When TiAuZnSn [No. 47] is calculated with PET-OMAD-S (machine-learned potential), the volume is 17.0 Å³ per atom.